Simulation summary

Co4Pt5Zn [P4/mmm, #123] / PBEsol+DMFT / long-time d-shell moment in the paramagnet (maximum over sites) 1.332 Bohr magnetons / maximum instantaneous local moment of a d shell 1.826 Bohr magnetons / quasiparticle mass enhancement factor m*/m_b 2.940